PBEsol with a finer k-mesh on r2SCAN+rVV10 geometries predicts that a wurtzite-phase Al0.67Sc0.33N(0001) layer between two platinum (111) contacts held at the same potential (8 cation planes thick, ordered alloy with zigzag chains of the rarer cation, fcc Pt strained to fit the film, abrupt single-domain model, with 1/3 N added for each outermost cation at its top interface, polarized toward the top interface) (remark: the same calculation in HSE06 missed its lab check) has an n-type SBH (polarization away from the interface) of 1.49 eV, an n-type Schottky barrier with polarisation pointing towards the interface of 1.85 eV, a φBp at the interface where P points from the electrode into the film of 1.32 eV and a hole barrier Φh at the interface with positive bound polarization charge of 0.97 eV. r2SCAN meta-GGA gives a freestanding 1.17 nm thick membrane with (001) surface orientation, made of MoSi2 (moly disilicide) [#139] (conduction along [010] at 300 K, slab of 9 atomic layers cleaved to leave Si 1.29 Å above the underlying Mo plane on each face, ordered array of 9.7 O adatoms per nm² on the upper face) (remark: not checked against measurements; partly reconstructed from the ideal cut) a width-normalised Sharvin conductance GSh/W of 3.76 G₀/nm, a ballistic electrical conductance divided by cross-section area of 0.248 ×10¹⁵ S/m², a ballistic conductance per unit area relative to bulk of 2.29, an electrical conductivity normalized to the bulk value for the same constant relaxation time of 1.70 and a ballistic conductance ratio G/G_clean (same crystallographic direction) of 1.11.